Simulation summary

We ran r2SCAN meta-GGA on bcc chromium and found that its unscreened Drude plasma energy is 1.98 eV, its lowest volume plasmon energy Ep is 11.60 eV, its solar absorptance at zero transmittance is 47 %, its luminous transmittance of a 10 nm thick film is 19 % and its average interband contribution to Im(ε) in the 800–2500 nm range is 21.
When SrIrO₃ (C2/c) is calculated with r2SCAN meta-GGA, the unscreened Drude plasma energy is 2.25 eV, the minimum Drude plasma frequency over polarization directions is 2.09 eV, the lowest volume plasmon energy Ep is 1.10 eV, the width of the transparent region above the plasmon frequency is 0.00 eV, the solar absorptance at zero transmittance is 66 % and the luminous transmittance of a 10 nm thick film is 48 %.
We ran r2SCAN meta-GGA on Ca₄TiTa₃N₈ (R3̄m) and found that its unscreened Drude plasma energy is 4.79 eV, its minimum Drude plasma frequency over polarization directions is 3.95 eV, its lowest volume plasmon energy Ep is 1.71 eV, its width of the transparent region above the plasmon frequency is 0.00 eV, its solar absorptance at zero transmittance is 56 % and its luminous transmittance of a 10 nm thick film is 65 %.
We ran r2SCAN+rVV10 on Au₂Bi₂Sb (R3̄m) and found that its unscreened Drude plasma energy is 8.37 eV, its minimum Drude plasma frequency over polarization directions is 7.98 eV, its lowest volume plasmon energy Ep is 10.35 eV, its Q_LSP (−ε′/ε″) at 633 nm is 1.9, its solar absorptance at zero transmittance is 13 % and its luminous transmittance of a 10 nm thick film is 16 %.
When Ti₅Nb₂Mo₂ (C2/m) is calculated with r2SCAN meta-GGA, the unscreened Drude plasma energy is 3.23 eV, the minimum Drude plasma frequency over polarization directions is 3.00 eV, the lowest volume plasmon energy Ep is 10.26 eV, the Q_LSP (−ε′/ε″) at 633 nm is 0.16, the solar absorptance at zero transmittance is 36 % and the luminous transmittance of a 10 nm thick film is 21 %.
When Y2AgZn3Al4 (P-4m2) is calculated with r2SCAN meta-GGA, the unscreened Drude plasma energy is 4.89 eV, the minimum Drude plasma frequency over polarization directions is 4.76 eV, the lowest volume plasmon energy Ep is 13.42 eV, the solar absorptance at zero transmittance is 41 %, the luminous transmittance of a 10 nm thick film is 20 % and the hyperbolic bandwidth is 0.00 eV.
When RuSi (C2/m) is calculated with r2SCAN meta-GGA, the unscreened Drude plasma energy is 4.66 eV, the minimum Drude plasma frequency over polarization directions is 4.14 eV, the solar absorptance at zero transmittance is 50 %, the luminous transmittance of a 10 nm thick film is 27 % and the average interband contribution to Im(ε) in the 800–2500 nm range is 19.
We ran r2SCAN meta-GGA on YPdSn (P6̄2m) and found that its unscreened Drude plasma energy is 3.47 eV, its minimum Drude plasma frequency over polarization directions is 2.85 eV, its lowest volume plasmon energy Ep is 13.90 eV, its solar absorptance at zero transmittance is 51 %, its luminous transmittance of a 10 nm thick film is 34 % and its hyperbolic bandwidth is 0.00 eV.